8H-silicon carbide, temperature: 300, carriers: holes, doping: 19 | r²SCAN | AMSET input longitudinal modulus: 498 GPa
Ag16InAl7B8O32 in I-4, temperature: 300, carriers: holes, doping: 19 | r²SCAN | AMSET input longitudinal modulus: 208 GPa